## Ag substituting for Al at the (211) twin boundary in θ-CuAl2, substituting for Al 1.5 Å from the boundary plane, one solute atom per 0.74 nm²
DFT (r2SCAN) results
remark: not checked against measurements
segregation energy from substitutional solution in the CuAl2 bulk (negative when the solute is bound): -0.29 eV